First-principles data

| formula | space group | case | method | remark | highest phonon wavenumber at q = 0 (without LO–TO splitting) [cm^-1] |
|---|---|---|---|---|---|
| tin triphosphide | R3̄m, No. 166 | external pressure of 8 GPa | PBE | without LO-TO splitting | 371 |